Computed values

Ga$_4$Al$_2$Se$_5$S, 2D slab by PW91 (remark: doubtful: it includes the strain energy of another functional's geometry) -> ΔE$_{mix}$ vs. isostructural 2D Al$_6$Se$_5$S and 2D Ga$_6$Se$_5$S -12.23 meV atom⁻¹